Q: What does DFT-HSE06 give for a Sb_{As} center in CdAs2 (cadmium diarsenide) in No. 98 (site fraction 1/16) (remark: doubtful: it includes the strain energy of another functional's geometry)?
A: The energy of substitution is 0.2 eV.

Q: What does DFT (LDA) give for a Ni_{Ge}^{×} center in InNiGe in No. 216 (24 atoms per supercell, pure elements as reference) (remark: doubtful: it includes the strain energy of another functional's geometry)?
A: The formation energy is 1.2 eV.

Task: estimate the sX-LDA result for a two-dimensional (2D) nanosheet of RhGaSe3 in No. 11 (2-layer slab).
Answer: calculated direct band gap 1.493 eV

Task: estimate the r²SCAN+SOC result for a V_{W}^{×} center (site 1 of 3) in Nb3W3Mo in No. 8 (28-site supercell).
Answer: density of states within about 0.4 eV of the Fermi energy 0.676 states/eV per atom

Q: What does mTASK give for a Mg_{Zn} center (site 1 of 2) in Au8AgZn5 in No. 82 (site fraction 1/10)?
A: The density of states within about 0.4 eV of the Fermi energy is 0.245 states/eV per atom.

Task: estimate the PET-MAD-S 1.6 (machine-learned potential) result for Mg2Pb3S4Se in No. 166.
Answer: enthalpy of formation -1.0 eV/atom

Task: estimate the DFT-r2SCAN result for a S_{O} center (site 2 of 2) in V3MoO6 in No. 146 (site fraction 1/24) (remark: doubtful).
Answer: unit-cell parameter a 5.028 Å, unit-cell parameter c 14.41 Å, avg. dopant–NN distance (4 neighbors) 2.255 Å and lattice volume change on a per-atom basis 2.522 %

Task: estimate the BLYP result for the CaCu4P2(0 0 1) surface in No. 136 (t_film = 5.6 Å) (remark: doubtful: it includes the strain energy of another functional's geometry).
Answer: surface energy σ 0.9 J/m^2